1. cadmium zinc telluride CdZn3Te4 in Cm, #8, at 12 gigapascals: PBE hole effective mass mh* harmonically averaged over directions 0.207 mₑ